Computed values

We ran BLYP on Ni8CuAu in C2/m (remark: doubtful: it includes the strain energy of another functional's geometry) and found that its mixing energy relative to Ni₄Cu and Ni₄Au in the Immm structure is 0.920 meV atom⁻¹.